DFT results

Formula & Space group & Case & lab value & Functional & Remark & Result \\
\hline
Y$_{4}$N$_{3}$ & R$\bar{3}$m & - & - & DFT (r2SCAN) & - & ρ 5.44 g/cc; energy relative to competing phases 20 meV/atom; E$_{coh}$ per atom 6.07 eV/atom; density of states at the Fermi energy 0.22 per eV per atom \\
PdV$_{2}$O$_{6}$ & C2/c & - & - & r2SCAN+U & - & compression modulus 59 GPa \\
ScMn2B2 & I4/mmm & (116) surface & - & DFT (r2SCAN) & - & E$_{surf}$ 2.64 J/m² \\
Ni$_{2}$Rh (110) & Immm & - & - & RPBE & - & DFT (RPBE) adsorption energy for H* -0.40 eV; energy of adsorption of CH$_{3}$ (GGA-RPBE) 0.90 eV; relative adsorption energy E$_{ad}$(H) − E$_{ad}$(CH$_{3}$) at the RPBE level -1.30 eV \\
MgCd$_{3}$Te$_{4}$ & P$\bar{4}$3m & interstitial helium & - & r2SCAN+rVV10 & - & binding energy of a single interstitial He atom -0.29 eV; relaxation volume of one He interstitial 4.7 Å³; net spin moment change of the simulation cell after inserting one helium atom 0.00 μ_B \\
AuCd$_{3}$ (11$\bar{2}$2) & P6$_{3}$cm & - & - & r2SCAN+rVV10 & - & E$_{surf}$ 0.89 J/m² \\
KCuTe & P4/nmm & - & - & hybrid DFT (HSE06) & - & computed bandgap 1.81 eV \\
Ni2Si & I4/mmm & (310) surface, no spin & - & DFT (r2SCAN) & - & E$_{surf}$ 1.73 J/m² \\
Hf$_{2}$Be$_{2}$Ga (211) & P4/mbm & - & - & DFT (r2SCAN) & - & workfunction 4.20 eV \\
ZrVO$_{4}$ & I4$_{1}$/a & - & - & r2SCAN+U & the magnetic order is undecided & total magnetic moment per atom 0.17 Bohr magnetons per atom \\
RbSbCl6 & C2/c & - & - & r2SCAN+rVV10 & - & V/N 27.4 Å^3/atom \\
Y$_{11}$Ni$_{4}$In$_{9}$ (120) & Cmmm & - & - & DFT (r2SCAN) & - & E$_{surf}$ 1.18 J/m² \\
Mn$_{2}$Ge$_{3}$O$_{8}$ & C2/m & - & - & r2SCAN+U+rVV10 & - & largest atomic magnetic moment 4.18 μ_B; net magnetization 0.00 T; magnetic energy difference ΔE = E$_{other}$ − E$_{FM}$ (lowest-energy other order) -3 meV per magnetic atom \\
Sr$_{2}$LaTa$_{3}$O$_{11}$ & Imm2 & - & - & DFT (r2SCAN) & - & computed bandgap 3.28 eV \\
kappa-Al$_{2}$O$_{3}$ & - & - & Al2O3 (α, R-3c): band gap 8.8 eV (300 K) & DFT (r2SCAN) & - & computed bandgap 5.99 eV \\
CePdAs & P6$_{3}$/mmc & - & - & r2SCAN+rVV10 & the magnetic order is undecided & largest atomic magnetic moment 1.00 μ_B; net magnetization 0.18 T; absolute DOS spin polarization at E$_{F}$ 79 %; magnetic energy difference ΔE = E$_{other}$ − E$_{FM}$ (lowest-energy other order) 1 meV per magnetic atom \\
K16Na16HfO3(TeO3)15 & P3 & - & - & DFT (r2SCAN) & - & V/N 17.6 Å^3/atom \\
V$_{6}$MnGa & R$\bar{3}$m & - & - & DFT (r2SCAN) & - & largest atomic magnetic moment 1.01 μ_B; net magnetization 0.00 T; absolute DOS spin polarization at E$_{F}$ 0.00 % \\
Ti$_{4}$GeSi$_{3}$ & P2$_{1}$/m & dilute Ru dopant & - & DFT (r2SCAN) & - & E$_{sol}$(Ru) 0.24 eV; E$_{sol}$(Ru) at the solubility limit 1.42 eV; V(cell with one Ru solute) − V(pristine cell) -2.4 Å³ \\
Sr$_{4}$Mg$_{4}$HgCo$_{3}$(PO$_{4}$)$_{8}$ & P1 & - & - & r2SCANh & the magnetic order is undecided & total magnetic moment per atom 0.06 Bohr magnetons per atom \\
Mg30 Na1 O32 Y1 & P4/mmm & - & - & DFT (r2SCAN) & - & formation energy per atom -2.95 eV/atom \\
AgIn$_{3}$As$_{2}$Se$_{2}$ & P$\bar{4}$m2 & - & - & DFT (r2SCAN) & - & elastic shear modulus 20 GPa; elastic modulus (E) 52 GPa \\
Ru$_{2}$O$_{5}$ (100) & C2/c & slab: large & - & RPBE & - & DFT (RPBE) adsorption energy for H* -1.24 eV; energy of adsorption of CH$_{3}$ (GGA-RPBE) -0.17 eV; relative adsorption energy E$_{ad}$(H) − E$_{ad}$(CH$_{3}$) at the RPBE level -1.07 eV \\
SrZn$_{4}$O$_{5}$ & P3m1 & - & - & r2SCAN+rVV10 & - & V/N 13.3 Å^3/atom \\
ZnPSeS2 & C2/m & - & - & DFT (r2SCAN) & - & V/N 22.1 Å^3/atom \\
Sr$_{3}$Si$_{2}$As$_{4}$ & C2/c & - & - & hybrid DFT (HSE06) & - & formation energy per atom -0.93 eV/atom \\
Pd$_{2}$SnBi & Pmmn & - & - & r2SCAN+rVV10 & - & compression modulus 113 GPa \\
YTa3N6 & P21/m & interstitial H & - & DFT (r2SCAN) & - & net spin moment change of the simulation cell after inserting one hydrogen atom 0.00 μ_B \\
Tc3Ni & P63/mmc & - & - & DFT (r2SCAN) & - & total magnetic moment per atom 0.00 Bohr magnetons per atom \\
Ca3TlN & Pm-3m & (100) surface & - & r2SCAN+rVV10 & - & E$_{surf}$ 0.79 J/m² \\
Ge2AsTe6 & C2/c & - & - & DFT (r2SCAN) & - & elastic shear modulus 11 GPa; elastic modulus (E) 30 GPa \\
Y$_{3}$AsTe$_{2}$ & I4/mmm & - & - & r2SCAN+rVV10 & - & total magnetic moment per atom 0.00 Bohr magnetons per atom \\